Relaxed structures from a DFT study of Ru(acac)2(CO)2 adsorbed on Al-terminated RuAl(100) precovered with 4.3 C2H5 per nm²

They can include metastable forms and reference structures, such as a clean host or a free molecule. Learned potentials proposed many of the starting structures, and made any amorphous part.

A slab (Al72C26H49O6Ru55), relaxed in rev-vdW-DF2 with the first 72 atoms held:
208
Lattice="12.6974 0 0 0 12.6974 0 0 0 32.5" pbc="T T F"
Al 0 0 6
Al 4.233 0 6
Al 8.465 0 6
Al 2.116 2.116 6
Al 6.349 2.116 6
Al 10.581 2.116 6
Al 0 4.233 6
Al 4.233 4.233 6
Al 8.465 4.233 6
Al 2.116 6.349 6
Al 6.349 6.349 6
Al 10.581 6.349 6
Al 0 8.465 6
Al 4.233 8.465 6
Al 8.465 8.465 6
Al 2.116 10.581 6
Al 6.349 10.581 6
Al 10.581 10.581 6
Ru 2.116 0 7.496
Ru 6.349 0 7.496
Ru 10.581 0 7.496
Ru 0 2.116 7.496
Ru 4.233 2.116 7.496
Ru 8.465 2.116 7.496
Ru 2.116 4.233 7.496
Ru 6.349 4.233 7.496
Ru 10.581 4.233 7.496
Ru 0 6.349 7.496
Ru 4.233 6.349 7.496
Ru 8.465 6.349 7.496
Ru 2.116 8.465 7.496
Ru 6.349 8.465 7.496
Ru 10.581 8.465 7.496
Ru 0 10.581 7.496
Ru 4.233 10.581 7.496
Ru 8.465 10.581 7.496
Al 0 0 8.993
Al 4.233 0 8.993
Al 8.465 0 8.993
Al 2.116 2.116 8.993
Al 6.349 2.116 8.993
Al 10.581 2.116 8.993
Al 0 4.233 8.993
Al 4.233 4.233 8.993
Al 8.465 4.233 8.993
Al 2.116 6.349 8.993
Al 6.349 6.349 8.993
Al 10.581 6.349 8.993
Al 0 8.465 8.993
Al 4.233 8.465 8.993
Al 8.465 8.465 8.993
Al 2.116 10.581 8.993
Al 6.349 10.581 8.993
Al 10.581 10.581 8.993
Ru 2.116 0 10.489
Ru 6.349 0 10.489
Ru 10.581 0 10.489
Ru 0 2.116 10.489
Ru 4.233 2.116 10.489
Ru 8.465 2.116 10.489
Ru 2.116 4.233 10.489
Ru 6.349 4.233 10.489
Ru 10.581 4.233 10.489
Ru 0 6.349 10.489
Ru 4.233 6.349 10.489
Ru 8.465 6.349 10.489
Ru 2.116 8.465 10.489
Ru 6.349 8.465 10.489
Ru 10.581 8.465 10.489
Ru 0 10.581 10.489
Ru 4.233 10.581 10.489
Ru 8.465 10.581 10.489
Al 0.004 4.238 11.948
Al 4.236 0.002 11.957
Al 8.464 -0.001 11.953
Al 2.129 2.117 11.983
Al 6.339 2.123 11.983
Al 10.58 2.112 11.959
Al 4.236 4.233 11.96
Al 8.462 4.238 11.954
Al 6.35 6.342 11.991
Al 2.116 6.355 12.002
Al 10.58 6.359 11.988
Al 0.004 8.463 11.964
Al 4.226 8.463 11.959
Al 8.469 8.463 11.959
Al 2.107 10.577 11.992
Al 6.348 10.584 11.967
Al 10.584 10.57 11.982
Al 0 12.695 11.951
Ru 2.12 0.009 13.504
Ru 6.352 0.028 13.518
Ru 0.028 2.115 13.494
Ru 4.235 2.112 13.527
Ru 8.44 2.117 13.502
Ru 2.117 4.227 13.501
Ru 6.355 4.235 13.516
Ru 10.582 4.258 13.49
Ru 8.468 6.349 13.526
Ru 12.695 6.35 13.516
Ru 4.233 6.354 13.52
Ru 6.349 8.442 13.505
Ru 2.119 8.466 13.543
Ru 10.581 8.457 13.527
Ru 4.2 10.581 13.511
Ru 8.492 10.585 13.514
Ru 12.689 10.582 13.506
Ru 10.576 12.668 13.515
Al 0.003 0 14.742
Al 10.583 2.12 14.714
Al 0.002 4.231 14.738
Al 4.232 4.235 14.741
Al 6.346 10.582 14.73
Al 8.464 0.004 14.772
Al 8.47 4.231 14.756
Al 0.001 8.465 14.761
Al 4.233 8.468 14.776
Al 8.463 8.466 14.762
Al 4.232 12.693 14.767
Al 2.114 6.327 15.047
Al 6.354 6.34 15.047
Al 2.07 10.605 15.041
Al 2.131 2.114 15.05
Al 6.337 2.137 15.052
Al 10.582 6.348 15.059
Al 10.606 10.557 15.055
C 2.003 10.951 17.03
C 6.496 2.069 17.065
C 2.12 2.18 17.067
C 2.038 6.145 17.058
C 10.521 6.171 17.077
C 6.279 6.446 17.067
C 10.559 10.465 17.073
H 7.968 0.436 17.178
H 8.86 4.722 17.185
H 4.54 7.788 17.165
H 8.954 8.968 17.219
H 1.358 11.842 17.168
H 3.921 12.019 17.177
H 8.674 2.065 17.316
H 2.678 3.096 17.338
H 1.361 5.295 17.279
H 0.144 3.064 17.45
H 10.472 3.998 17.38
H 5.798 5.517 17.429
H 3.031 5.817 17.419
H 6.101 8.598 17.446
H 11.4 9.825 17.403
H 2.727 1.346 17.465
H 5.629 1.513 17.472
H 6.399 3.099 17.46
H 11.553 6.244 17.469
H 7.307 6.421 17.472
H 9.992 7.05 17.487
H 0.638 7.789 17.465
H 8.411 10.634 17.482
H 10.776 11.47 17.485
H 0.167 1.299 17.558
C 7.794 1.458 17.592
C 9.874 4.895 17.617
C 5.545 7.662 17.63
H 1.478 10.133 17.552
H 4.01 10.318 17.642
C 9.25 9.945 17.667
C 3.354 11.205 17.69
C 0.764 2.205 17.775
H 2.333 8.185 17.783
C 1.592 7.374 17.851
H 4.154 3.97 18.565
H 7.813 1.33 18.688
H 9.722 4.906 18.712
H 5.354 7.61 18.718
H 3.282 11.514 18.746
H 9.295 9.768 18.756
O 6.33 11.486 18.772
H 0.855 2.279 18.874
H 1.428 7.166 18.923
C 4.355 4.184 19.627
H 4.834 5.167 19.71
C 5.972 12.085 19.696
H 3.379 4.198 20.134
H 0.987 12.613 20.123
O 4.622 1.937 20.248
C 5.201 3.079 20.198
H 6.865 4.378 20.46
C 6.515 3.357 20.61
H 9.542 2.376 20.827
O 3.49 12.274 20.991
H 1.192 11.123 21.054
C 1.159 12.219 21.138
Ru 5.405 0.291 21.225
C 7.432 2.455 21.172
H 8.956 4 21.294
O 7.229 1.223 21.47
C 8.834 2.925 21.469
C 2.484 0.035 21.641
H 0.324 12.516 21.782
C 5.951 11.517 22.236
H 9.089 2.688 22.511
C 2.515 0.932 22.721
O 4.862 1.381 22.902
O 6.286 10.608 22.867
H 1.555 1.187 23.166
C 3.651 1.528 23.294
H 3.968 3.405 24.27
C 3.488 2.439 24.484
H 2.437 2.6 24.746
H 4.013 2.004 25.348

A slab (Al72C26H49O6Ru55), relaxed in rev-vdW-DF2 with the first 72 atoms held:
208
Lattice="12.6974 0 0 0 12.6974 0 0 0 32.5" pbc="T T F"
Al 0 0 6
Al 4.233 0 6
Al 8.465 0 6
Al 2.116 2.116 6
Al 6.349 2.116 6
Al 10.581 2.116 6
Al 0 4.233 6
Al 4.233 4.233 6
Al 8.465 4.233 6
Al 2.116 6.349 6
Al 6.349 6.349 6
Al 10.581 6.349 6
Al 0 8.465 6
Al 4.233 8.465 6
Al 8.465 8.465 6
Al 2.116 10.581 6
Al 6.349 10.581 6
Al 10.581 10.581 6
Ru 2.116 0 7.496
Ru 6.349 0 7.496
Ru 10.581 0 7.496
Ru 0 2.116 7.496
Ru 4.233 2.116 7.496
Ru 8.465 2.116 7.496
Ru 2.116 4.233 7.496
Ru 6.349 4.233 7.496
Ru 10.581 4.233 7.496
Ru 0 6.349 7.496
Ru 4.233 6.349 7.496
Ru 8.465 6.349 7.496
Ru 2.116 8.465 7.496
Ru 6.349 8.465 7.496
Ru 10.581 8.465 7.496
Ru 0 10.581 7.496
Ru 4.233 10.581 7.496
Ru 8.465 10.581 7.496
Al 0 0 8.993
Al 4.233 0 8.993
Al 8.465 0 8.993
Al 2.116 2.116 8.993
Al 6.349 2.116 8.993
Al 10.581 2.116 8.993
Al 0 4.233 8.993
Al 4.233 4.233 8.993
Al 8.465 4.233 8.993
Al 2.116 6.349 8.993
Al 6.349 6.349 8.993
Al 10.581 6.349 8.993
Al 0 8.465 8.993
Al 4.233 8.465 8.993
Al 8.465 8.465 8.993
Al 2.116 10.581 8.993
Al 6.349 10.581 8.993
Al 10.581 10.581 8.993
Ru 2.116 0 10.489
Ru 6.349 0 10.489
Ru 10.581 0 10.489
Ru 0 2.116 10.489
Ru 4.233 2.116 10.489
Ru 8.465 2.116 10.489
Ru 2.116 4.233 10.489
Ru 6.349 4.233 10.489
Ru 10.581 4.233 10.489
Ru 0 6.349 10.489
Ru 4.233 6.349 10.489
Ru 8.465 6.349 10.489
Ru 2.116 8.465 10.489
Ru 6.349 8.465 10.489
Ru 10.581 8.465 10.489
Ru 0 10.581 10.489
Ru 4.233 10.581 10.489
Ru 8.465 10.581 10.489
Al 2.122 6.337 11.935
Al 12.69 8.495 11.94
Al 0.017 0.035 11.989
Al 4.226 0.024 11.962
Al 2.111 2.107 11.98
Al 6.355 2.131 11.977
Al 10.602 2.105 11.999
Al 4.25 4.216 11.973
Al 8.486 4.228 11.991
Al 12.689 4.211 11.982
Al 10.532 6.326 11.963
Al 6.34 6.362 11.98
Al 8.454 8.441 11.979
Al 4.256 8.46 11.957
Al 2.089 10.599 11.964
Al 6.357 10.571 11.967
Al 10.558 10.592 11.988
Al 8.493 12.694 12.011
Ru 12.675 6.362 13.403
Ru 4.213 10.594 13.405
Ru 2.133 0.023 13.539
Ru 10.64 -0.001 13.538
Ru 8.521 2.129 13.538
Ru 2.106 4.197 13.498
Ru 6.401 4.263 13.532
Ru 8.383 6.325 13.548
Ru 4.229 6.372 13.473
Ru 2.134 8.478 13.473
Ru 6.369 8.488 13.542
Ru 10.539 8.473 13.478
Ru 8.427 10.532 13.523
Ru 12.679 10.627 13.489
Ru 6.351 12.674 13.466
Ru 0.023 2.139 13.584
Ru 4.206 2.079 13.559
Ru 10.598 4.179 13.558
Al 6.374 2.1 14.744
Al 4.244 4.231 14.738
Al 2.105 6.347 14.687
Al 10.548 6.34 14.709
Al 12.682 8.486 14.697
Al 4.259 8.548 14.861
Al 2.097 10.597 14.873
Al 4.257 12.628 14.931
Al 8.487 12.653 14.924
Al 0.071 0.001 15.007
Al 0.016 4.336 14.996
Al 6.238 6.369 15.048
Al 6.278 10.621 15.019
Al 10.556 10.566 14.982
Al 10.617 2.038 15.126
Al 2.115 2.13 15.058
Al 8.545 4.194 15.13
Al 8.469 8.414 15.08
H 1.143 6.013 16.549
O 2.157 10.184 16.636
O 4.374 12.058 16.648
O 0.472 12.598 16.748
C 0.547 5.097 16.814
H 12.608 9.074 16.84
O 2.361 2.253 16.915
H 12.189 2.484 16.946
H 8.056 5.66 16.95
C 5.232 10.885 16.87
C 8.454 12.674 16.909
H 6.597 1.12 17.047
H 5.101 4.095 16.961
H 3.655 5.163 16.977
C 5.55 6.271 16.97
H 11.069 8.161 16.998
H 7.017 8.274 17.048
C 4.439 9.602 17.045
C 10.813 10.324 16.957
H 8.084 2.103 17.126
C 11.09 2.383 17.068
H 7.11 4.21 17.119
C 8.155 4.568 17.074
H 4.91 7.154 17.093
C 8.087 8.542 17.053
H 10.726 3.418 17.18
H 1.305 4.425 17.231
C 3.071 9.42 17.193
H 8.083 9.634 17.202
H 9.492 0.04 17.256
C 4.698 5.063 17.34
C 11.593 9.074 17.317
H 11.355 11.223 17.272
H 8.072 11.715 17.284
C 7.643 1.143 17.433
H 11.373 6.049 17.442
H 1.723 7.765 17.527
H 9.856 10.338 17.493
H 5.029 8.882 17.619
H 6.36 6.38 17.705
C 12.252 5.539 17.88
H 9.345 6.971 17.988
C 2.53 8.305 18.046
C 0.842 12.608 18.006
Ru 3.47 0.772 18.201
C 5.913 11.061 18.232
H 11.189 0.594 18.335
C 2.002 2.2 18.256
C 8.764 7.866 18.256
H 0.716 10.492 18.318
H 6.358 12.052 18.339
C 10.85 1.637 18.381
H 11.863 4.673 18.432
H 4.627 4.909 18.429
H 3.307 7.599 18.365
H 11.809 8.952 18.395
H 6.688 10.301 18.398
H 7.543 1.173 18.532
C 8.758 4.343 18.461
H 9.779 4.734 18.551
H 12.685 6.237 18.619
C 1.292 1.038 18.705
H 9.793 1.612 18.668
C 4.864 1.892 18.744
H 8.781 3.287 18.747
H 2.809 4.122 18.84
H 9.454 8.551 18.768
C 0.525 11.413 18.869
H 8.027 7.542 19.011
H 2.083 8.751 18.952
H 5.166 10.935 19.035
H 11.391 2.118 19.218
C 2.046 3.405 19.156
H 1.074 3.916 19.208
H 8.153 4.861 19.226
H 12.158 11.424 19.159
O 5.551 2.626 19.333
H 1.162 0.996 19.789
H 1.128 11.42 19.785
C 3.668 12.654 19.822
H 2.295 3.064 20.171
O 3.689 12.207 20.899

A slab (Al72C26H49O6Ru55), relaxed in rev-vdW-DF2 with the first 72 atoms held:
208
Lattice="12.6974 0 0 0 12.6974 0 0 0 32.5" pbc="T T F"
Al 0 0 6
Al 4.233 0 6
Al 8.465 0 6
Al 2.116 2.116 6
Al 6.349 2.116 6
Al 10.581 2.116 6
Al 0 4.233 6
Al 4.233 4.233 6
Al 8.465 4.233 6
Al 2.116 6.349 6
Al 6.349 6.349 6
Al 10.581 6.349 6
Al 0 8.465 6
Al 4.233 8.465 6
Al 8.465 8.465 6
Al 2.116 10.581 6
Al 6.349 10.581 6
Al 10.581 10.581 6
Ru 2.116 0 7.496
Ru 6.349 0 7.496
Ru 10.581 0 7.496
Ru 0 2.116 7.496
Ru 4.233 2.116 7.496
Ru 8.465 2.116 7.496
Ru 2.116 4.233 7.496
Ru 6.349 4.233 7.496
Ru 10.581 4.233 7.496
Ru 0 6.349 7.496
Ru 4.233 6.349 7.496
Ru 8.465 6.349 7.496
Ru 2.116 8.465 7.496
Ru 6.349 8.465 7.496
Ru 10.581 8.465 7.496
Ru 0 10.581 7.496
Ru 4.233 10.581 7.496
Ru 8.465 10.581 7.496
Al 0 0 8.993
Al 4.233 0 8.993
Al 8.465 0 8.993
Al 2.116 2.116 8.993
Al 6.349 2.116 8.993
Al 10.581 2.116 8.993
Al 0 4.233 8.993
Al 4.233 4.233 8.993
Al 8.465 4.233 8.993
Al 2.116 6.349 8.993
Al 6.349 6.349 8.993
Al 10.581 6.349 8.993
Al 0 8.465 8.993
Al 4.233 8.465 8.993
Al 8.465 8.465 8.993
Al 2.116 10.581 8.993
Al 6.349 10.581 8.993
Al 10.581 10.581 8.993
Ru 2.116 0 10.489
Ru 6.349 0 10.489
Ru 10.581 0 10.489
Ru 0 2.116 10.489
Ru 4.233 2.116 10.489
Ru 8.465 2.116 10.489
Ru 2.116 4.233 10.489
Ru 6.349 4.233 10.489
Ru 10.581 4.233 10.489
Ru 0 6.349 10.489
Ru 4.233 6.349 10.489
Ru 8.465 6.349 10.489
Ru 2.116 8.465 10.489
Ru 6.349 8.465 10.489
Ru 10.581 8.465 10.489
Ru 0 10.581 10.489
Ru 4.233 10.581 10.489
Ru 8.465 10.581 10.489
Al 10.57 2.123 11.949
Al 2.127 2.119 11.981
Al 6.346 2.113 11.985
Al 0.002 4.242 11.976
Al 4.224 4.234 11.992
Al 8.457 4.218 11.986
Al 2.116 6.356 11.967
Al 6.347 6.351 11.96
Al 10.583 6.367 11.954
Al 4.232 8.468 11.986
Al 8.464 8.456 11.981
Al 12.695 8.458 11.986
Al 2.126 10.583 11.97
Al 6.344 10.583 11.986
Al 10.597 10.575 11.972
Al 0.001 12.692 11.954
Al 4.24 12.696 11.967
Al 8.452 12.69 11.97
Ru 8.436 2.124 13.541
Ru 0.011 2.155 13.489
Ru 4.235 2.15 13.523
Ru 2.094 4.209 13.533
Ru 6.347 4.2 13.521
Ru 10.574 4.228 13.483
Ru 0.004 6.343 13.494
Ru 8.457 6.336 13.476
Ru 4.233 6.354 13.475
Ru 2.122 8.52 13.54
Ru 6.34 8.499 13.532
Ru 0.051 10.545 13.526
Ru 4.206 10.547 13.536
Ru 8.483 10.529 13.518
Ru 2.116 12.692 13.475
Ru 6.365 12.692 13.501
Ru 10.556 12.695 13.456
Ru 10.58 8.519 13.554
Al 4.235 0.006 14.739
Al 12.692 0.017 14.721
Al 10.58 2.107 14.731
Al 6.335 6.343 14.745
Al 10.576 6.348 14.7
Al 2.13 6.356 14.746
Al 6.296 10.604 14.93
Al 10.706 10.678 14.897
Al 8.45 12.674 14.857
Al 2.119 2.096 14.992
Al 6.33 2.095 15.043
Al 8.454 4.231 15.037
Al 4.228 4.252 15.026
Al 0.051 8.424 14.979
Al 8.412 8.386 14.961
Al 12.677 4.226 15.077
Al 4.23 8.44 15.055
Al 2.13 10.655 15.124
H 8.668 10.682 16.115
H 10.599 8.547 16.296
O 10.914 11.245 16.697
O 0.143 8.225 16.812
O 8.345 8.263 16.816
O 6.345 10.787 16.785
H 0.497 0.096 16.867
H 11.162 4.98 16.872
H 2.889 6.295 16.87
C 8.577 11.429 16.924
H 12.348 1.669 16.988
C 1.823 1.844 16.956
C 6.414 1.933 17.045
C 4.105 4.469 17.028
C 8.478 4.676 17.005
C 12.24 4.751 17.007
H 9.043 5.629 16.984
H 0.024 5.744 17.029
H 5.853 6.772 16.995
C 4.316 8.379 17.068
C 1.933 10.583 17.136
H 5.126 0.16 17.187
C 0.545 1.119 17.317
H 9.885 1.172 17.298
H 2.668 1.257 17.333
H 7.388 1.469 17.284
H 1.977 4.819 17.255
H 7.448 4.979 17.28
H 1.977 9.501 17.322
H 0.874 10.831 17.346
H 5.051 4.881 17.411
C 2.926 5.336 17.439
C 10.59 8.245 17.353
H 4.424 9.423 17.385
H 1.859 2.806 17.485
H 6.442 2.943 17.483
H 3.996 3.484 17.501
H 3.338 8.055 17.453
C 7.314 11.242 17.517
C 9.876 11.737 17.515
H 4.339 1.69 17.588
C 5.28 1.142 17.674
H 9.989 3.285 17.75
C 5.446 7.564 17.679
C 9.253 8.038 17.742
C 11.951 8.113 17.79
H 3.9 11.273 17.84
H 6.308 8.198 17.905
C 10.062 0.414 18.088
C 9.069 3.781 18.092
C 2.843 11.289 18.146
H 2.569 12.34 18.297
H 0.444 0.926 18.399
H 8.369 2.99 18.39
H 11.966 3.09 18.435
C 12.396 4.098 18.387
H 11.057 0.57 18.509
H 2.934 5.657 18.498
H 5.154 7.019 18.593
Ru 10.863 10.16 18.564
H 5.414 0.931 18.75
H 0.75 4.012 18.697
H 8.184 6.529 18.777
H 9.319 0.599 18.877
H 0.296 6.599 18.879
H 9.335 4.34 19.006
C 8.753 7.438 19.021
C 7.056 11.432 18.975
C 12.504 7.566 19.077
H 2.793 10.81 19.14
H 11.883 4.686 19.167
H 6.02 11.178 19.225
H 7.266 12.466 19.285
H 8.06 8.119 19.536
H 0.582 8.242 19.466
H 7.753 10.791 19.542
C 12.071 11.193 19.519
H 9.57 7.18 19.703
H 11.736 7.427 19.846
C 10.192 9.739 20.227
O 0.133 11.747 20.205
O 9.764 9.547 21.295
